Calculated properties

N12 gives Ca2PdAu in P4/mmm a N(E) within ~0.4 eV of E_F of 0.462 states/eV per atom.

r2SCAN meta-GGA predicts that a (001)-oriented plutonium dodecaboride surface in Fm-3m (thickness t = 11.1 Å) has a N(E) within ~0.2 eV of E_F of 0.186 states/eV per atom, a spin polarisation near the Fermi level of 2.63 % and a largest single-site spin moment (m_max) of 4.817 μB.